Simulation summary

Calculations on monoclinic Zn2SnGe2O8 in C2/m with r²SCAN yield a cell volume per atom of 11 Å³/atom.
With DD-PBE0, we obtain for trigonal Y2Se2Te in P-3m1 a calculated minimum direct energy gap of 2.252 eV.
With OFR2, we obtain for tetragonal Sn2PbSi in I-42d an electronic density of states near the Fermi level (within about 0.2 eV) of 0.062 states/eV per atom.
With HSE, we obtain for rhombohedral Mg2Cd2HgTe5 in R3m (under biaxial strain of -2.4% in the (0001) plane) a calculated minimum direct energy gap of 1.348 eV, an energy relative to the unstrained structure of 9.246 meV atom⁻¹ and an average in-plane stress (tensile positive) of -1.807 GPa.